BaBi2O4 in C2/m (+1.2% biaxial strain parallel to (100)) was studied in PET-OMAD-S+D3(BJ) (machine-learned potential), where its lowest ω_opt(Γ) (< 0 if imaginary) equals 41.34 cm-1.
Within PBEsol, CaMg2Bi2 in P-3m1 (at 1 gigapascals) is found to have a computed direct band gap of 0.598 eV.
Within MACE-MPA-0 (machine-learned potential), CaAuAlSi2 in I-4m2 (remark: doubtful: it relaxed to a cell whose proportions differ from the given one's by over 8%) is found to have a lowest ω_opt(Γ) (< 0 if imaginary) of 24.54 cm-1.
Within MACE-MPA-0 (machine-learned potential), RuSi in Pnma (with the lattice vectors of NiSi) is found to have a lowest ω_opt(Γ) (< 0 if imaginary) of 148.7 cm-1.
Within PBEsol, Sr4SnTe5 in I4/mmm (+0.75% [001] uniaxial strain) is found to have a cell volume per atom of 35.4 Å³ per atom.
Within r²SCAN, Sb2O5 in Fdd2 (-2% biaxial strain parallel to (001)) (remark: without LO-TO splitting) is found to have a highest optical phonon frequency at Γ of 902 cm-1.
Mg2ZnS3 in P63/mcm (with the lattice vectors of Mg2ZnSe3) was studied in r²SCAN, where its ⟨dNN⟩ equals 2.474 Å and its d_avg (S site to first-shell neighbours) equals 2.333 Å.
Within LDA, RuPt2Li in P4/mmm (with the lattice vectors of RuPt2Au) is found to have a computed band gap of 0.00 eV.
AgSeO4 in P-1 was studied in HSE06 (remark: doubtful: it relaxed to a cell whose proportions differ from the given one's by over 8%), where its lowest ω_opt(Γ) (< 0 if imaginary) equals 29.81 cm-1.
Within PET-OMat-S (machine-learned potential), Hf4NbMoC6 in C2/m is found to have a ΔEf of -0.77 eV per atom.
Within SevenNet-l3i5 (machine-learned potential), BeZn3Se4 in Pm (+1.6% biaxial strain parallel to (010)) is found to have an E_strained − E_unstrained of 3.819 meV/atom and an average in-plane stress (tensile positive) of 1.720 GPa.
Within TASK, Sn3S2Se4 in Cm (+1.5% biaxial strain parallel to (001)) is found to have a computed band gap of 1.46 eV.
Within PBEsol, YSc2InN4 in P4mm (+0.75% biaxial strain parallel to (001)) is found to have a cell volume per atom of 12.5 Å³ per atom.
TaSi3CGe3 in R3m was studied in PBEsol, where its lowest ω_opt(Γ) (< 0 if imaginary) equals 44.48 cm-1.
Within r²SCAN, Ru2Ni3Ag in P4/mmm is found to have a lowest ω_opt(Γ) (< 0 if imaginary) of 86.81 cm-1.
MgBeAsH in P3m1 was studied in PBEsol (remark: without LO-TO splitting), where its highest optical phonon frequency at Γ equals 1524 cm-1.
ZrSn2Te6 in R-3 was studied in r2SCAN+D3(BJ), where its cell volume per atom equals 32.1 Å³ per atom.
Within rev-vdW-DF2, LaLuAg2O2 in Imma is found to have an average DOS within approximately ±0.4 eV of the Fermi level of 0.258 states/eV per atom.
Within HISS+SOC, BiSbV2O8 in P2 (+4.5% biaxial strain in the (100) plane) is found to have a computed direct band gap of 3.907 eV.
YHf2N3 in P-3m1 (+2% [0001] uniaxial strain) was studied in WC, where its computed band gap equals 0.00 eV.
ordered Sn0.25Ge0.125Si0.625 in Cmm2 was studied in r²SCAN, where its hole effective mass (harmonic mean over directions) equals 0.159 m_e.
Within PBEsol, LaAsO4 in I41/amd is found to have an ω_max(Γ) of the simulation cell of 827.3 cm-1.
Within PBEsol, Sc2ZnGa in Fm-3m is found to have a cell volume per atom of 18.0 Å³ per atom.
Within PET-OMat-S+D3(BJ) (machine-learned potential), half-Heusler TiCoAs in F-43m (at 4 gigapascals) is found to have a lattice thermal conductivity (κxx + κyy + κzz)/3 at 300 K of 35.60 W/m-K and an average lattice thermal conductivity of the isotopically pure crystal at 300 K of 36.38 W/m-K.